Computed values

Task: estimate the HSE06 (relaxed in HSE06) result for interstitial N2 in amorphous In-Ga-O (In:Ga = 2:1) (at the edge of a void, where it stays intact as N2 at net charge 0, neither N attached to a metal, electron chemical potential at the CBM, N2 gas reservoir) (remark: a learned potential made the glass; not checked against measurements; without dispersion; one site in one model).
Answer: defect formation energy, q = 0 1.26 eV

Task: estimate the DD-PBE0 result for interstitial O2 in amorphous In-Ga-O (In:Ga = 3:1) (void-adjacent site, q = 0 geometry: triplet O2, d(O–In) = 2.64 Å, no metal bond on the second O, EF = E_CBM, referenced to gas-phase O2) (remark: a learned potential made the glass; not checked against measurements, and a related check on crystals missed; without dispersion; one site in one model).
Answer: defect formation energy, q = 0 1.71 eV, defect formation energy, q = -1 0.87 eV and defect formation energy, q = -2 0.37 eV

Task: estimate the RPBE//rev-vdW-DF2 result for Ir(111) with adsorbed CNH (remark: the same calculation in rev-vdW-DF2 missed its lab check).
Answer: E_f [CH4(g)/NH3(g)/H2(g) reference] 1.93 eV

Q: What does r²SCAN+rVV10//rev-vdW-DF2 give for Mo(110) with adsorbed Mo(C2H4)Cl4 (remark: the same calculation in rev-vdW-DF2 missed its lab check; some starts fell apart, so it may be short-lived)?
A: The formation energy relative to Mo(s), CH4(g), HCl(g) and H2(g) is -5.01 eV.

Task: estimate the r²SCAN+rVV10//rev-vdW-DF2 result for PF on Si-terminated h-MoSi2(10-11) (remark: the same calculation in rev-vdW-DF2 missed its lab check).
Answer: E_f [HF(g)/PH3(g)/H2(g) reference] -1.20 eV

Task: estimate the rev-vdW-DF2 result for SiH3SiH2 adsorbed on Rh(111) precovered with 4.0 Cl per nm² (1.01 nm² cell) (remark: this method missed its lab check on clean surfaces; a bond is so stretched that an adsorbate may be little more than its pieces; an adsorbed state may be short-lived).
Answer: ΔEf [SiH4(g)/H2(g) reference] -3.43 eV

Task: estimate the RPBE//rev-vdW-DF2 result for CH3NCH* on Al/Sc-terminated Al3Sc(111) (remark: the same calculation in rev-vdW-DF2 missed its lab check).
Answer: E_f [CH4(g)/NH3(g)/H2(g) reference] 2.69 eV

Task: estimate the optB88-vdW//rev-vdW-DF2 result for CH3C(CH3)NCCH3 adsorbed on Al-terminated theta-CuAl2(001) (remark: the same calculation in rev-vdW-DF2 missed its lab check).
Answer: E_f [CH4(g)/NH3(g)/H2(g) reference] 3.58 eV

Task: estimate the optB88-vdW//rev-vdW-DF2 result for SiH3SiHSiH3* on Co/Si-terminated CoSi2(110) (remark: the same calculation in rev-vdW-DF2 missed its lab check; an adsorbate has partly split; some starts fell apart, so it may be short-lived).
Answer: ΔEf [SiH4(g)/H2(g) reference] -1.87 eV

Q: What does RPBE//rev-vdW-DF2 give for RuCp adsorbed on Ru(0001) precovered with 3.9 N per nm² (1.02 nm² cell) (remark: the same calculation in rev-vdW-DF2 missed its lab check on clean surfaces; the search may have missed a lower arrangement of the layer)?
A: The formation energy with Ru(s), CH4(g) and H2(g) as reference states is 6.16 eV and the coverage-induced change in adsorption energy from the clean surface (positive if weaker) is 0.00 eV.

Task: estimate the r2SCAN meta-GGA result for interstitial O in a non-crystalline In-Ga-Zn mixed oxide (In:Ga:Zn = 3:2:1 by moles of metal) (at a site where it rests at charge 0 as a peroxide ion, with O bonded to In at 2.11 Å, In at 2.34 Å, In at 2.56 Å, and O bonded to In at 2.17 Å, In at 2.26 Å, In at 2.31 Å, Fermi level at the conduction band minimum, against ½O2) (remark: a learned potential made the glass; not checked against measurements, and a related check on crystals missed; one site in one model; includes a lasting rearrangement of the glass).
Answer: defect formation energy, q = -2 -0.71 eV

Q: What does rev-vdW-DF2 give for Cp adsorbed on Ru/Si-terminated CsCl-type RuSi(110) (remark: this method missed its lab check)?
A: The ΔEf [CH4(g)/H2(g) reference] is 5.10 eV.

Task: estimate the HISS result for V_O defect in the interface region of a-HfO2 on a-InGaZn4O7 (5.1 Å from interface 2 in a-InGaZn4O7, coordinated by 2 Ga and 2 Zn, EF at the a-InGaZn4O7 VBM, chemical potential referenced to O2 molecules) (remark: one site in one model; the defect moves or rebonds away from this site; a lower structure may be missing; not checked against measurements).
Answer: formation energy (q = +2) -2.92 eV

Q: What does r²SCAN+rVV10//rev-vdW-DF2 give for Mo(HN(CH3)2)(N(CH3)2)N adsorbed on Mo/N-terminated β-Mo2N(001) (remark: the same calculation in rev-vdW-DF2 missed its lab check)?
A: The formation energy relative to Mo(s), CH4(g), NH3(g) and H2(g) is 2.16 eV.

Q: What does optB88-vdW//rev-vdW-DF2 give for Ir(PF3)2(ads) on IrSi(011) (b < a < c setting) with outermost Si layer (remark: the same calculation in rev-vdW-DF2 missed its lab check)?
A: The formation energy relative to Ir(s), HF(g), PH3(g) and H2(g) is -5.91 eV.

Q: What does r2SCAN meta-GGA give for F_O in amorphous In-Ga-Zn-O (In:Ga:Zn = 1:1:4) (O site with nearest neighbors before doping at 1.87, 1.92, 1.93 Å (Zn) and 2.24 Å (In), EC − EF = 0, energies referred to ½F2 and ½O2) (remark: a learned potential made the glass; not checked against measurements; one site in one model)?
A: The defect formation energy, q = +1 is -0.80 eV.

Q: What does rev-vdW-DF2 give for Ti(C2H5)Cl3 adsorbed on the (110) facet of Al3Ti with Al as the terminating layer (remark: this method missed its lab check)?
A: The formation energy relative to Ti(s), CH4(g), HCl(g) and H2(g) is -4.48 eV.

Q: What does HISS give for H interstitial near the amorphous HfO2/amorphous In3GaZn2O8 interface (1.7 Å into a-HfO2 from interface 1, q = +1: 1 O neighbors, q = -1: 1 In + 1 Zn neighbors, EF = E_VBM(a-In3GaZn2O8), H2 molecule reference) (remark: one site in one model; its depth differs with its charge; not checked against measurements)?
A: The formation energy (q = -1) is 3.52 eV.

Task: estimate the rev-vdW-DF2 result for a SiH2Cl surface species on the silicon termination of C54-TiSi2(111) with N(CH3)2 preadsorbed at an areal density of 3.7 nm⁻² (1.36 nm² surface supercell) (remark: this method missed its lab check on clean surfaces; the layer rearranges into a higher form than its reference, and a lower one may exist).
Answer: E_f [SiH4(g)/HCl(g)/H2(g) reference] -0.81 eV and coverage-induced change in adsorption energy from the clean surface (positive if weaker) 0.54 eV

Q: What does r²SCAN+rVV10//rev-vdW-DF2 give for CHCCHCHC adsorbed on Cu(111) (remark: the same calculation in rev-vdW-DF2 missed its lab check)?
A: The ΔEf [CH4(g)/H2(g) reference] is 8.42 eV.

Q: What does HSE06 hybrid DFT give for the N-for-O substitution in amorphous In-Ga oxide with 1 In to every 1 Ga (site: O, original coordination: 2 Ga (1.82, 2.01 Å) + 2 In (2.16, 2.20 Å), Fermi level: CBM, reference states: ½N2 and ½O2) (remark: a learned potential made the glass; not checked against measurements, and a related check on crystals missed; a single hole may be bound too weakly; one site in one model)?
A: The defect formation energy, q = 0 is 4.79 eV.

Q: What does optB88-vdW//rev-vdW-DF2 give for SiCl2I(ads) on PtSi(011) (b < a < c setting) with outermost Si layer (remark: the same calculation in rev-vdW-DF2 missed its lab check)?
A: The formation energy relative to HCl(g), SiH4(g), HI(g) and H2(g) is -3.61 eV.

Task: estimate the r²SCAN+rVV10//rev-vdW-DF2 result for Ta(C2H4)Br4 adsorbed on the (110) facet of Al3Ta with Al as the terminating layer (remark: the same calculation in rev-vdW-DF2 missed its lab check).
Answer: formation energy relative to Ta(s), HBr(g), CH4(g) and H2(g) -3.62 eV

Q: What does HSE06 hybrid DFT give for a substitutional H on an O site in amorphous gallium zinc oxide (Ga/Zn = 2/1) (mean over 8 sites with 3 Ga around the site, Fermi level at the conduction band minimum, against ½O2 and ½H2) (remark: a learned potential made the glass; not checked against measurements)?
A: The defect formation energy, q = +1 is 4.34 eV.

Task: estimate the r²SCAN+rVV10//rev-vdW-DF2 result for MoCl adsorbed on the (110) facet of Mo3Si with Si as the terminating layer (remark: the same calculation in rev-vdW-DF2 missed its lab check).
Answer: formation energy with Mo(s), HCl(g) and H2(g) as reference states -0.81 eV

Q: What does HSE06 hybrid DFT give for hydrogen substituting for oxygen (H_O) in amorphous InGaZnO4 generated with a cooling rate of 270 K/ps (averaged across sites, EF at the CBM, relative to half the O2 and half the H2 energies) (remark: a learned potential made the glass; not checked against measurements)?
A: The defect formation energy, q = +1 is 3.13 eV.

Q: What does DD-PBE0 give for F_O in amorphous In-Ga-Zn-O (In:Ga:Zn = 5:1:6) (where the host O had bonds of 1.87 Å to Ga and 2.02, 2.10 and 2.14 Å to Zn, Fermi level at the bottom of the conduction band, with respect to 1/2 F2 and 1/2 O2) (remark: a learned potential made the glass; not checked against measurements; one site in one model; may include the glass's own relaxation)?
A: The defect formation energy, q = +1 is -1.10 eV and the defect formation energy, q = -1 is -0.23 eV.

Task: estimate the r²SCAN+rVV10//rev-vdW-DF2 result for Co(0001) with adsorbed CHCHC (remark: the same calculation in rev-vdW-DF2 missed its lab check).
Answer: ΔEf [CH4(g)/H2(g) reference] 4.23 eV

Task: estimate the rev-vdW-DF2 result for CH3CH2CHC adsorbed on the (100) facet of RuAl with Al as the terminating layer (remark: this method missed its lab check).
Answer: ΔEf [CH4(g)/H2(g) reference] 4.08 eV

Q: What does HSE06 (relaxed in HSE06) give for an interstitial N2 molecule in amorphous In-Ga-Zn oxide (In:Ga:Zn = 2:2:1) (site next to a void, relaxing at q = 0 to an N2 molecule with one N–In bond of 2.61 Å and no metal bond on the other N, Fermi level at the CBM, referenced to gas-phase N2) (remark: a learned potential made the glass; not checked against measurements; without dispersion; one site in one model)?
A: The defect formation energy, q = 0 is 1.84 eV.

Q: What does HSE06 hybrid DFT give for a C vacancy near the interface of SiO2 on the polar faces of 4H-SiC (1.3 Å into the 4H-SiC from interface 1, the Si face, (0001), of 4H-SiC against SiO2, at a site bonded to 4 Si, Fermi level at the VBM of 4H-SiC, against graphite) (remark: one site in one model; not checked against measurements)?
A: The formation energy (q = -1) is 7.45 eV and the formation energy (q = -2) is 10.16 eV.

Task: estimate the HISS result for a peroxide O-O bond arising from self-trapping of holes (net charge +2) in amorphous In-Ga-Zn-O with [In]:[Ga]:[Zn] = 2:1:3 (avg. of sites at the VB top, EF at the CB bottom, vs. perfect film) (remark: a learned potential made the glass; not checked against measurements, and a related check on crystals missed).
Answer: defect formation energy, q = +2 3.77 eV